Simulation summary

compound; space group; case; theory; remark; result
MgPt5P; P4/mmm, tetragonal; r2SCAN structure; HSE06 + Boltzmann transport with a constant mean free path; not checked against measurements; "transverse ordinary magnetoresistance Δρ/ρ_0 (three-axis mean, B × mean free path = 100 T·nm) 1.3 %; transverse ordinary magnetoresistance Δρ/ρ_0 (three-axis mean, B × mean free path = 1000 T·nm) 29 %; orbital Δρ_∥/ρ_0 averaged over three axes at Bℓ = 100 T·nm 0.36 %; orbital Δρ_∥/ρ_0 averaged over three axes at Bℓ = 1000 T·nm 13 %"
the gas-phase protolysis TiBr4 + CH3OH → Ti(CH3O)Br3 + HBr; -; -; PBE0-D3(BJ)//ωB97X-D3(BJ); the same calculation in ωB97M-V missed its lab check on transition metals' reaction enthalpies; reaction enthalpy ΔH_r (298 K) -15.7 kJ mol⁻¹
an adatom of S on free-standing monolayer phosphorene; -; -; r2SCAN+rVV10; not checked against measurements; neutral-defect formation energy with μ_S from α-S -0.01 eV
Mg adatom on free-standing N-doped monovacancy graphene, with the 3 atoms around the C vacancy replaced by N; -; -; rev-vdW-DF2 on r2SCAN+rVV10 geometries; the same calculation in r2SCAN+rVV10 missed its lab check; "E_sheet + E_free atom − E_sheet+atom at the most stable site 3.39 eV; saddle-point energy for passing through, measured from the free-atom limit -1.28 eV; energy relative to an adatom on the pristine sheet at its deepest site -3.24 eV; energy at the through-sheet saddle point with respect to an adatom on the defect-free sheet -1.13 eV"
SiH2Cl2(ads) on C54-TiSi2(111) (Si-term., 10.3 Cl/nm² preadsorbed); -; 1.36 nm² cell; RPBE//rev-vdW-DF2; "the same calculation in rev-vdW-DF2 missed its lab check on clean surfaces; the surface itself rearranges; the layer rearranges into a lower form than its reference; an adsorbed state may be short-lived; the layer has a lower arrangement that the search missed; may include a further rebuilding of the surface; it binds differently on the clean surface"; shift in adsorption energy vs. the clean surface (positive if weaker) -0.18 eV
CH3N(CH2)CH2O adsorbed on Cu(111); -; -; rev-vdW-DF2; -; "net Bader charge of the adsorbate -0.53 e; work function change upon adsorption at one adsorbate per 0.9 nm² -1.07 eV; ω_max of the adsorbate (harmonic) 3076 cm⁻¹"
4H-silicon carbide; P63mc, hexagonal; hydrogen in an interstitial position, 4H polytype, charge -1, atom: Si with 1 H at 1.79 Å and 4 C at 1.89 to 1.96 Å, 1.8 Å from the defect; r2SCAN ΔSCF; "such values missed their lab check; the frozen core may make Si's shifts 10 to 20% too large"; "Si 2p BE shift referenced to the same crystallographic site in the pristine host -0.50 eV; Si 2p BE shift referenced to the mean over Si sites in the pristine host -0.49 eV; Si 2p initial-state CLS vs. the equivalent site in defect-free bulk -0.44 eV; final-state contribution to the Si 2p core-level shift relative to the same site in the perfect crystal -0.06 eV"
α-quartz SiO2(0001) with 9.7 geminal silanols per nm²; -; "etch step (*O)Si(OH)3 + H2O(g) → *OH + Si(OH)4(g) (H2O breaking the last Si-O back bond; once the site has reacted with 1 H2O), 1.44 nm² cell"; rev-vdW-DF2//r2SCAN+rVV10; "not checked against measurements; a better way to the gas may need less"; energy required to desorb the volatile reaction product 1.39 eV
transition state for O diffusion into Pd(111); -; 1.7 O atoms/nm², between its most stable site up to 2.15 Å deep and that 2.15 to 4.3 Å deep; rev-vdW-DF2; -; "maximum host-atom displacement Δr_max 0.30 Å; lattice distortion energy of the host 1.27 eV"
gas-phase dissociative electron attachment e⁻ + BMe2Cl → BMeCl⁻ + CH3; -; -; B2GP-PLYP-D3(BJ)//ωB97X-D3(BJ); not checked against measurements; 0 K thermochemical threshold energy 3.88 eV
a shorted capacitor of polar (Pca21) Hf0.5Zr0.5O2 (001) between Mo(110) electrodes; -; 8 cation planes thick, ordered alloy, at -1% biaxial strain, bcc Mo strained to fit the film, abrupt single-domain model, polarization counted from cubic fluorite; r2SCAN+rVV10; "this method missed its lab check; includes any change in the interface's bonding"; "ΔΦ_B for electrons (P away from electrode − P toward electrode) 0.01 eV; ferroelectric modulation of the electron barrier height after scaling to a thick film (polarisation away from minus towards the electrode) 0.01 eV; screening length λ_eff 0.001 Å"
the gas-phase dissociation Mo(NtBu)(NH2) → Mo(NH2) + NtBu; -; -; ωB97M-V//ωB97X-D3(BJ); "not checked against measurements; a structure keeps a stray imaginary mode"; ΔE_diss(0 K) 4.55 eV
reaction cod* → cyclo[CH2CH2CHCHCH2CHCHCH]* + H* on Rh(211); -; cod: 1,5-cyclooctadiene; harmonic transition-state theory on rev-vdW-DF2; this method missed its lab check on barriers; "decadic logarithm of the forward rate coefficient in s⁻¹ at 200 °C 10.2; decadic logarithm of the forward rate coefficient in s⁻¹ at 300 °C 10.6; decadic logarithm of the forward rate coefficient in s⁻¹ at 400 °C 10.9; lg(k_rev/s⁻¹) at 300 °C, site-normalised, unit coverages 6.1; log10 of the fraction of gas-phase collisions with the surface that lead to reaction at 300 °C 0.0"
uncovered (0001) face of ruthenium; -; "C atom (bonded to 2 H and 2 C; one of 2 alike) of intact adsorbed BuSH, coverage 0.99 per nm²"; RPBE ΔSCF on r2SCAN+rVV10 geometries; "not checked against measurements; at best metastable, as a reacted form is lower; the hole is probably overscreened in this small cell"; core-level C 1s binding-energy shift (relative to C bonded to 2 H and 2 C in gaseous BuSH, 1.52 and 1.53 Å from its heavy neighbours, after adding the adsorbate-free surface's work function) -0.83 eV
InGaZnO4 (amorphous, quench rate = 270 K/ps); -; "O atom (neighbours Ga at 1.85 Å (which has 4 O), In at 2.11 Å (5 O), In at 2.13 Å (5 O); 2.42 Å from the defect) at an O vacancy (charge +2; the missing O was bonded to 1 In, 1 Ga and 2 Zn; nearest metals Ga at 2.2 Å, In at 2.4 Å, Zn at 2.7 Å, Zn at 2.9 Å and Ga at 3.3 Å)"; DFT-r2SCAN; "not checked against measurements; a learned potential made the glass; without the cell's charged background, about 0.2 eV higher per unit of positive charge; with the core hole its sign may differ"; "O 1s BE shift (initial state only) vs. mean O BE of the defect-free film 0.61 eV; O 1s BE shift (initial state only, same atom, defective minus pristine) 0.87 eV"
wurtzite AlN co-doped with Zn (12.5% of cation sites) and Si (12.5% of cation sites); -; stress-free, one quasi-random Al36Zn6Si6N48 cell; DFT (LDA); not checked against measurements; "a lattice parameter 3.082 Å; cell length c 4.964 Å"
amorphous In-Zn-O with In:Zn = 2:1; -; "In atom (bonded to 7 O; to 6 O without the defect; 3.93 Å from the defect) at an O vacancy holding two H (charge 0; as two H on metals; the missing O was bonded to 4 In; nearest metals In at 2.1 Å, In at 2.2 Å, In at 2.7 Å, In at 3.0 Å and In at 3.5 Å)"; LAK on r2SCAN geometries; "such values missed their lab check, which had only other elements; a learned potential made the glass; the structure isn't a minimum in HSE06"; quadrupole coupling constant C_Q of ¹¹⁵In -170 MHz
gas-phase dissociation TaCl5(NHMe2)⁺ (in loosely held pieces) → TaCl5 + HNMe2⁺; -; -; ωB97M-V//ωB97X-D3(BJ); not checked against measurements; dissociation energy (T = 0 K) 0.55 eV
clean RuAl(110) slab; -; "surface Ru atom (bonded to 6 Al and 4 Ru, and to Si of the adsorbate; level with the adsorbate-free surface's top heavy atom) beside intact adsorbed Si(OEt)4, coverage 1.00 per nm²"; PBEsol ΔSCF on r2SCAN+rVV10 geometries; "its lab check passed, but had no case like this; at best metastable, as a reacted form is lower"; XPS chemical shift of Ru 3d5/2 from the substrate component 0.04 eV
single Ru adatom at a type-A step edge (square microfacet) of Ag(111); -; -; DFT-PBEsol; the adatom is metastable, as it's lower once it enters or rearranges the surface; energy change for attachment to the step from the lower terrace, relative to the terrace site -1.031 eV
Si (silicon); -; hydrogen in an interstitial position paired with oxygen in an interstitial position, in its lowest form at each charge; DFT-r2SCAN; -; "minimum principal component of the elastic dipole tensor, charge state +1, Fermi level at the valence band maximum (positive for expansion) 5.8 eV; middle eigenvalue of the elastic dipole tensor, charge state +1, E_F at the valence band maximum (positive for lattice expansion) 8.0 eV; largest principal value of the elastic dipole tensor in charge state +1 with the Fermi level at the VBM (positive for lattice expansion) 17.0 eV"
baddeleyite-type hafnium oxide; -; oxygen-site nitrogen paired with oxygen-site nitrogen, charge +1, spin 1/2, on the O site with 3 Hf at a mean 2.08 Å and the O site with 3 Hf at a mean 2.08 Å, about C1 symmetry, nucleus: N with 1 N at 1.36 Å and 2 Hf at 2.10 to 2.19 Å, part of the defect and with the most spin; DD-PBE0 on HSE06 geometries; -; "isotropic ¹⁴N hfcc 24.1 MHz; dipolar hyperfine coupling T of ¹⁴N (A∥ = A_iso + 2T) 30.2 MHz; e²Qq/h (¹⁴N) -4.49 MHz; Voronoi spin population of the atom 0.600 electrons"
surface step RuCl(CO)3(ads) → Ru(CO)3(ads) + Cl(ads) on CsCl-structured RuSi(110) with mixed Ru/Si termination; -; -; rev-vdW-DF2; this method missed its lab check; forward activation barrier from the adsorbed reactant 0.59 eV
SiCl2(ads) on Mo(110); -; -; rev-vdW-DF2; -; "shortest Cl–Mo bond length between adsorbate and surface 2.58 Å; shortest Si–Mo bond length between adsorbate and surface 2.42 Å; max. Cl-Si bond length (adsorbate) 2.29 Å"
amorphous Si3N4 with 4.3×10¹⁴ cm⁻² NH2 and 4.3×10¹⁴ cm⁻² NH; -; reaction N-H* + SiMe3(NHSiMe3) → N-SiMe3* + SiMe3(NH2) (SiMe3(NHSiMe3) = hexamethyldisilazane), 1.16 nm² cell, gas at 10 Pa; transition-state theory on ωB97M-V//r2SCAN+rVV10; "r2SCAN+rVV10 missed its lab check on sticking probabilities; its edge-sharing tetrahedra may be unusually reactive; one patch of a glass that a learned potential made; the slab has a lower form"; "log10 of the net rate per site in s⁻¹ at 150 °C, ignoring competing reactions -13.5; log10 of the net rate per site in s⁻¹ at 250 °C, ignoring competing reactions -11.3; log10 of the net rate per site in s⁻¹ at 350 °C, ignoring competing reactions -9.8; log10 of the net rate per site in s⁻¹ at 450 °C, ignoring competing reactions -8.7"
atomic fluorine adsorbed as a layer on Si-terminated TaSi2(10-12); -; 1.53 nm² cell; r2SCAN+rVV10//rev-vdW-DF2; "not checked against measurements; the surface itself rearranges; at best metastable in rev-vdW-DF2; may be far too high, as forms that rebuild the surface were set aside"; mean formation energy per adsorbate at 21.0 per nm², against F2(g) -3.98 eV
(001)-oriented polar orthorhombic Hf0.5Zr0.5O2 (space group Pca2_1) between short-circuited (110)-oriented platinum electrodes; -; 8 cation planes thick, ordered alloy, fcc Pt strained to fit the film, abrupt single-domain model, polarization counted from cubic fluorite, polarized from bottom to top, with one O vacancy in the outermost layer at the top interface, one per 79 Å², neutral cell; LDA on r2SCAN+rVV10 geometries; "not checked against measurements; the electrode is strained by up to 5.7%; an electrode reconstructed; includes a change in the film far from the defect"; uncorrected E_vac relative to O2 at 0 K 3.08 eV
gas-phase ligand-exchange reaction MoO2Cl2 + SiH(CH3)3 → MoH(O)2Cl + SiCl(CH3)3; -; -; ωB97M-V//ωB97X-D3(BJ); -; "Eckart tunneling correction factor for the highest transition state at 100 °C 1; Eckart tunneling correction factor for the highest transition state at 200 °C 1; Eckart tunneling correction factor for the highest transition state at 300 °C 1; Eckart tunneling correction factor for the highest transition state at 400 °C 1"
amorphous Al2O3 with 7.2 OH per nm²; -; "reaction O-H* + Mo(PhEt)2 → O-Mo(PhEt)(PhEt·H)* (Mo(PhEt)2 = bis(ethylbenzene)molybdenum) at a full inhibitor layer of butylphosphonic acid (bound by BuPO3H2 + OH* → PC4H10O3* + H2O; 5.4 per nm²), 1.11 nm² cell, gas at 10 Pa"; transition-state theory on rev-vdW-DF2//r2SCAN+rVV10; "not checked against measurements; a surface atom is drawn up, over an unknown barrier; crowded by its periodic images; from a constrained structure, not a true saddle; one patch of a glass that a learned potential made; the reference layer relaxed to a lower form; the slab has a lower form; with estimated vibrations"; decadic logarithm of the rate coefficient in s⁻¹ for reaction out of the adsorbed state at 250 °C -146.6
SiCl3 + SiH3Cl abstraction channel of the gas-phase SiCl4 + SiH3 reaction; -; -; PBE0-D3(BJ)//ωB97X-D3(BJ); -; reaction enthalpy ΔH_r (298 K) -0.6 kJ mol⁻¹
t-ZrO2 (100) slab in vacuum (P42/nmc, 8 cation layers); -; indexed on a 3.6 × 3.6 × 5.2 Å cell, with 1 HF taken up on each face per 37 Å² cell; one-shot HSE06 on r2SCAN+rVV10 orbitals and geometries; "this method missed its lab check; sensitive to the arrangement of H; the k-mesh can miss a band edge"; ionisation energy I from bulk E_v (mean of top and bottom faces) 8.40 eV
elementary step C2H6* → C2H5* + H* at the Hf/N-terminated (100) surface of HfN; -; -; rev-vdW-DF2; "this method missed its lab check; the program warned about an electronic state"; "forward activation barrier from the adsorbed reactant 1.29 eV; saddle-point energy with respect to the gaseous reactant 0.99 eV"